Calculated properties

Formula & Space group & Case & Functional & Remark & Specific surface energy [J m-2] & experimental value \\
\hline
PbBi(110) surface & #123 & thickness t = 7.3 Å & SevenNet-l3i5 (machine-learned potential) & - & 0.3 & - \\
ordered NbAs$_{0.5}$P$_{0.5}$(010) surface & #44 & thickness t = 3.4 Å & PBEsol & - & 2.1 & - \\
Mg3Zn2O5 & C2/m & (100) surface, 12.8 Å film & PBE & doubtful: it includes the strain energy of another functional's geometry & 2.9 & - \\
Nb5CN4 & I4/m & (001) surface, 8.8 Å film & PBE & - & 1.2 & - \\
rock-salt BaS & Fm-3m & (001) surface, 19.3 Å film & r²SCAN & - & 0.4 & - \\
Cs$_3$BrI$_2$(100) surface & #65 & thickness t = 9.4 Å & MACE-MPA-0 (machine-learned potential) & - & 0.1 & - \\
LaRhGe$_3$(100) surface & #107 & thickness t = 4.5 Å & PET-OMAD-S (machine-learned potential) & - & 1.0 & - \\
galena (PbS) & - & (001) facet, thickness t = 5.9 Å & vdW-DF-C09 & doubtful: it includes the strain energy of another functional's geometry & 0.4 & - \\
rock salt ZnO(110) surface & - & thickness t = 12.1 Å & rigid-ion Morse (force field) & - & 1.9 & - \\
CoNi & Fd-3m & (001) surface, 5.2 Å film & rev-vdW-DF2 & doubtful: it includes the strain energy of another functional's geometry & 2.8 & - \\
Sn$_2$Si$_2$Ge$_3$C(010) surface & #8 & thickness t = 5.8 Å & PET-MAD-S 1.6 (machine-learned potential) & - & 0.6 & - \\
ScNbSi$_2$(010) surface & #31 & thickness t = 6.9 Å & vdW-DF & doubtful: it includes the strain energy of another functional's geometry & 1.9 & - \\
TaW(100) surface & #65 & thickness t = 9.7 Å & PBE & - & 3.5 & - \\
alpha-Ti(0001) surface & - & thickness t = 18.6 Å & PBE & - & 2.0 & Ti (P63/mmc): mean surface energy = 1.7 J/m² \\
ordered W$_{0.6}$Mo$_{0.4}$Si$_2$(100) surface & #12 & thickness t = 8.3 Å & PBEsol & - & 2.7 & - \\
SnSiO4 & C2221 & (110) surface, 15.4 Å film & MACE-MPA-0+D3(BJ) (machine-learned potential) & - & 0.6 & - \\
LaYO3 & P-3m1 & (11-20) surface, 3.8 Å film & MACE-MPA-0 (machine-learned potential) & - & 0.9 & - \\
tetragonal γ-LiAlO$_2$(001) surface & - & thickness t = 7.8 Å & MACE-MPA-0 (machine-learned potential) & - & 1.6 & - \\
TiVO4 & Cmmm & (010) surface, 13.2 Å film & SevenNet-0 (machine-learned potential) & - & 0.4 & - \\
ZrSiC$_2$(10-10) surface & #186 & thickness t = 5.9 Å & MACE-MPA-0 (machine-learned potential) & - & 1.1 & - \\
ordered Ga$_{0.75}$Al$_{0.25}$As(11-20) surface & #156 & thickness t = 4.0 Å & WC & doubtful: it includes the strain energy of another functional's geometry & 0.6 & - \\
ordered ZnS$_{0.6}$Se$_{0.4}$(11-20) surface & #160 & thickness t = 3.9 Å & PET-MAD-S 1.6 (machine-learned potential) & - & 0.4 & - \\
scotlandite (PbSO$_3$) & - & (010) facet, thickness t = 10.6 Å & PBEsol & - & 0.4 & - \\
PbGe(110) surface & #216 & thickness t = 11.4 Å & PBE & - & 0.5 & - \\